{"compound": "ZnSiN2", "space_group": "I-42d", "system": "at 15 GPa", "method": "PBEsol+U", "average high-frequency dielectric constant": 4.922, "zero-frequency electronic refractive index (directional average)": 2.219, "signed birefringence (n_ε − n_ω)": -0.016, "observed": "ZnSiN2 (Pna21): refractive index = 2.179 (film, at 676.4 nm, in the basal plane, TE min guided mode, assumed to be n_x)"}
{"compound": "Al2CuNi", "space_group": "P3m1", "method": "DFT (r2SCAN)", "D(E) averaged from about 0.2 eV below to about 0.2 eV above E_F [states/eV per atom]": 0.395, "average band velocity magnitude at E_F [10⁵ m/s]": 5.791, "direction-averaged ω_p [eV]": 6.148, "ab-plane unscreened plasma frequency [eV]": 5.781, "c-axis unscreened plasma energy [eV]": 6.824, "⟨ρλ⟩ (orientational average) [10⁻¹⁶ Ω m²]": 10.02}
{"compound": "SrLu2O4", "space_group": "Fd-3m", "system": "on the lattice of CaLu2O4", "method": "TASK", "computed E_g^dir [eV]": 5.788}
{"compound": "CuPt3", "space_group": "I4/mmm", "method": "r2SCAN+rVV10", "D(E) averaged from about 0.2 eV below to about 0.2 eV above E_F [states/eV per atom]": 1.180, "average band velocity magnitude at E_F [10⁵ m/s]": 2.737}
{"compound": "HfZrLi2", "space_group": "P4mm", "method": "WC", "computed electronic band gap [eV]": 0.00}
{"compound": "SnPtLa", "space_group": "P-6m2", "system": "(11-20) plane strained biaxially by -3.6%, remaining dimensions unchanged", "method": "WC", "D(E) averaged from about 0.2 eV below to about 0.2 eV above E_F [states/eV per atom]": 0.528, "average band velocity magnitude at E_F [10⁵ m/s]": 4.260}
{"compound": "AgNi2Ta", "space_group": "P4/mmm", "method": "DFT (r2SCAN)", "frequency of the lowest Γ-point optical mode (negative values denote imaginary frequencies) [cm^-1]": 102.5}
{"compound": "In2Al3N5", "space_group": "R-3m", "system": "+2% uniaxial strain along [11-20]", "method": "DFT (r2SCAN)", "lattice parameter c [angstrom]": 37.59, "ρ [g cm⁻³]": 6.256, "average distance from each atom to its closest neighbor [angstrom]": 2.090, "minimum first-shell distance around In [angstrom]": 2.266, "first-shell In bond distance (max.) [angstrom]": 2.291, "mean strain normal to the load axis [%]": -0.423}
{"compound": "SC16 gallium monoarsenide", "space_group": "Pa-3", "system": "ε_biax = +2.25% in the (111) plane", "method": "CHGNet 0.3.0+D3(BJ) (machine-learned potential)", "strain-induced change in total energy [meV atom⁻¹]": 4.041, "⟨σ_∥⟩ (tension positive) [GPa]": 1.148}
{"compound": "In6P2As3Sb", "space_group": "P3m1", "method": "PET-MAD-S 1.6 (machine-learned potential)", "bulk elastic modulus [GPa]": 56}
{"compound": "AgPS", "space_group": "Pnma", "system": "(001) plane strained biaxially by +2.4%, remaining dimensions unchanged", "method": "SG4", "computed electronic band gap [eV]": 0.00}
{"compound": "CaSr3N4H2", "space_group": "P1", "method": "PET-OMat-S (machine-learned potential)", "mean atomic volume [Å³/atom]": 17.4}